Simulation summary

Calculations on NaCaCuO2 (I4mm, no. 107) with LAK yield a density of 3.71 g/cm³.
With r2SCAN+rVV10, we obtain for Y3CuO6 (Cmmm) a density of 5.23 g/cm³, an energy above competing phases of 52 meV/atom and a cohesive energy of 6.52 eV/atom.
With r2SCAN+rVV10, we obtain for Cs3TaTe4 (I-43m, no. 217) a density of 4.84 g/cm³, an energy above competing phases of 62 meV/atom and a cohesive energy of 3.57 eV/atom.
With r2SCAN+rVV10, we obtain for K2AuP (Cmcm, no. 63) a density of 4.67 g/cm³, an energy above competing phases of -63 meV/atom and a cohesive energy of 2.88 eV/atom.
With r²SCAN, we obtain for BaCaLu2F10 (I4/mmm, no. 139) a density of 6.35 g/cm³, an energy above competing phases of 6 meV/atom and a cohesive energy of 5.88 eV/atom.
With r²SCAN, we obtain for WRu2B5 (P-6m2, no. 187) a density of 9.67 g/cm³, a cohesive energy of 6.72 eV/atom and a states at Fermi level of 0.422 per eV per atom.
Calculations on Mn2ZnAs2 (P42/nmc) with r²SCAN yield a density of 5.36 g/cm³, an energy above competing phases of 5 meV/atom and a cohesive energy of 3.09 eV/atom.
With r²SCAN, we obtain for zinc-blende LiF a density of 2.18 g/cm³, an energy above competing phases of 44 meV/atom and a cohesive energy of 4.36 eV/atom. Measurements on LiF (Fm-3m) find a density of 2.63 g/cm³ (given as specific gravity) and a cohesive energy of 854.33 kJ/mol (standard enthalpy of atomisation at 298 K).
With r2SCAN+D4, we obtain for Hg2SbF7 (C2) a density of 6.02 g/cm³.
With r2SCAN+rVV10, we obtain for K6AuTlSe3 (P63mc, no. 186) a density of 3.94 g/cm³, an energy above competing phases of 135 meV/atom and a cohesive energy of 2.73 eV/atom.
Calculations on KSi4(SeH)3Se7 (P-1, no. 2) with r2SCAN+rVV10 yield a density of 3.44 g/cm³ and an energy above competing phases of 21 meV/atom.
With r²SCAN, we obtain for LiBaRhF6 (P312, no. 149) a density of 4.38 g/cm³, an energy above competing phases of 40 meV/atom and a cohesive energy of 4.52 eV/atom.
With r²SCAN, we obtain for Ba8CdGe3 (Pm, no. 6) a density of 4.87 g/cm³, an energy above competing phases of 32 meV/atom, a cohesive energy of 2.93 eV/atom and a states at Fermi level of 0.36 per eV per atom.
Calculations on PdTl4I2 (I4/mmm, no. 139) with r2SCAN+rVV10 yield a density of 7.84 g/cm³, an energy above competing phases of 104 meV/atom, a cohesive energy of 2.78 eV/atom and a states at Fermi level of 0.09 per eV per atom.
With r²SCAN, we obtain for NpB6 (Pm-3m, no. 221) a density of 7.25 g/cm³, an energy above competing phases of -31 meV/atom, a cohesive energy of 6.40 eV/atom and a states at Fermi level of 0.25 per eV per atom.
Calculations on SrIr2SiP (I4mm, no. 107) with GGA-PBEsol yield a density of 10.38 g/cm³ and a states at Fermi level of 0.29 per eV per atom.
With r²SCAN, we obtain for Fe2CoCu2Al4 (I4/mmm, no. 139) a density of 6.33 g/cm³, a cohesive energy of 4.28 eV/atom and a states at Fermi level of 0.517 per eV per atom.
With r²SCAN, we obtain for BaMgSnS4 (I-4) a density of 3.43 g/cm³, an energy above competing phases of 36 meV/atom and a cohesive energy of 4.10 eV/atom.
With r²SCAN, we obtain for Sc2B2O5F2 (Cmmm, no. 65) a density of 2.75 g/cm³, an energy above competing phases of 50 meV/atom and a cohesive energy of 6.67 eV/atom.
Calculations on CdIn2Sn2 (P-3m1, no. 164) with r2SCAN+rVV10 yield a density of 7.55 g/cm³, an energy above competing phases of 92 meV/atom, a cohesive energy of 2.62 eV/atom and a states at Fermi level of 0.41 per eV per atom.
With r2SCAN+rVV10, we obtain for NaSrSn2P2 (P4mm) a density of 4.13 g/cm³, an energy above competing phases of 145 meV/atom, a cohesive energy of 3.35 eV/atom and a states at Fermi level of 0.23 per eV per atom.
Calculations on KBeB3O6 (R3, no. 146) with r²SCAN yield a density of 2.14 g/cm³, an energy above competing phases of 54 meV/atom and a cohesive energy of 6.27 eV/atom.
Calculations on Li2BeSiS4 (I-42m) with r²SCAN yield a density of 2.12 g/cm³, an energy above competing phases of 51 meV/atom and a cohesive energy of 4.10 eV/atom.
With r²SCAN, we obtain for TaNiP (Pnma, no. 62) a density of 11.76 g/cm³, an energy above competing phases of 0 meV/atom, a cohesive energy of 6.14 eV/atom and a states at Fermi level of 0.13 per eV per atom.